Simulation summary

| formula | space group | method | excess enthalpy over a mechanical mixture of Fm3̄m PbSe and Fm3̄m SnSe [meV per atom] |
|---|---|---|---|
| Pb1 Se2 Sn1 | P4/mmm | DFT (PBE) | 6.662 |
| SnPb3Se4 | Pm-3m | DFT (PBE) | 4.861 |